Calculated properties

ScHfZr2 (Pnma) / DFT-PBEsol / K0: 92 GPa
In4Pd8Ti6ZrHfSb4 (C2) / MACE-MPA-0+D3(BJ) (machine-learned potential) / K0: 119 GPa
intermetallic Y2Rh2Au (P4/mbm) / DFT-PBEsol / K0: 123 GPa
silver tin selenide Ag2SnSe3 (Cmc21) / PET-OMat-S (machine-learned potential) / K0: 42 GPa
intermetallic TiPtNiZn (I-4m2) / SevenNet-0 (machine-learned potential) (remark: doubtful: it relaxed to a cell whose proportions differ from the given one's by over 8%) / K0: 161 GPa
AgYSSe (P21) / PET-MAD-S 1.6 (machine-learned potential) / K0: 62 GPa
Zn4Si3GeO12 (R3) / rigid-ion Morse (force field) / K0: 221 GPa
Ni2Fe2Zr7HfAs4 (Cm) / PET-OMat-S (machine-learned potential) / K0: 134 GPa
intermetallic Mg3Ag3Zn2 (Immm) / DFT-PBEsol / K0: 75 GPa
half-Heusler RhHfAs / DFT-PBEsol / K0: 169 GPa
HfTi7Al2N6 (P3m1) / MACE-MPA-0 (machine-learned potential) / K0: 209 GPa
zirconium titanium molybdenum carbide Zr3TiMoC4 (Cm) / MACE-MPA-0 (machine-learned potential) / K0: 205 GPa
MgVO3 (Cmcm) / DFT (r2SCAN) / K0: 122 GPa
titanium tungsten phosphide Ti2WP2 (P4/mbm) / DFT-PBEsol / K0: 199 GPa
MgCa4TeS4 (Immm) / DFT (r2SCAN) / K0: 57 GPa
hafnium zirconium nitride Hf5Zr3N4 (Cm) / DFT (r2SCAN) / K0: 176 GPa
intermetallic Ni2Cu2Al3 (R3m) / DFT-PBEsol / K0: 136 GPa
HgCd2SSe2 (P1) / hybrid DFT (HSE06) / K0: 53 GPa
LiCdInTe2Se (P1) / MACE-MPA-0 (machine-learned potential) / K0: 28 GPa
Mg4K2Cs2SbAs3 (I4mm) / hybrid DFT (HSE06) / K0: 20 GPa
intermetallic ZrPtCuAl (F-43m) / DFT-PBEsol / K0: 169 GPa
Hf2ZrAuN (P4/mmm) / DFT-PBEsol / K0: 183 GPa
ScNi2Ag (P4/mmm) / DFT-PBEsol / K0: 147 GPa
Sn2Zn2Cu4SeS3Te4 (Cm) / PET-MAD-S 1.6 (machine-learned potential) / K0: 58 GPa